BiBrCl4 (C2/c) by r2SCAN+rVV10 → electric field gradient V_zz at Bi 12.3 ×10²¹ V/m², η of the EFG at Bi 0.07, Bi quadrupolar coupling magnitude 125 MHz, highest NQR transition frequency for Bi 20.9 MHz, electric field gradient V_zz at Br 122 ×10²¹ V/m², η of the EFG at Br 0.01